crystal	symmetry	functional	hole mass (harmonic mean over directions) [m_e]
Ca3SnSe4	Cmmm	LDA (VWN)	0.709